First-principles data

Au4BaRb2 (Immm) / the RPA on formation and cohesion (on r2SCAN's orbitals) / formation energy in the random phase approximation: -0.41 eV per atom